[HSE06] HfO₂/SiO₂/Si(110), Si dangling bond (backed by three Si, a centre of the Pb family) near the interface, 0.6 Å deep in Si, interface 4, bottom Si(110)/SiO₂ interface (remark: one site in one model; shallow levels aren't counted): thermodynamically stable charge state with the Fermi level at the Si valence band maximum = 1 e, stable charge state at the Si CBM = -1 e
[r2SCAN] N-decorated O vacancy near the SiO₂/Si(001) interface in model 3, 1.8 Å into the a-SiO₂ from interface 1 (remark: one site in one model; shallow levels aren't counted; includes a wider rearrangement of the stack; the defect moves or rebonds away from this site; its depth differs with its charge): thermodynamically stable charge state with the Fermi level at the Si valence band maximum = 1 e, stable charge state at the Si CBM = 0.00 e